CoZrLiSi [No. 131] was studied in HSE06, where its net moment equals 0.24 μB per atom.
Pb$_{2}$CoIr [No. 123] was studied in WC, where its net moment equals 0.38 μB per atom.
Within PBEsol, Ni3Al [I4/mmm] is found to have a bulk modulus of 201 GPa. In the lab, Ni3Al (Pm-3m) shows a bulk modulus of 179 GPa (from single-crystal elastic moduli).
Within PET-OMat-S (machine-learned potential), CrSi [P213] (+3% biaxial strain in the (110) plane, other dimensions held) is found to have an energy relative to the unstrained cell of 26.52 meV/atom and a mean in-plane stress, positive in tension of 10.86 GPa.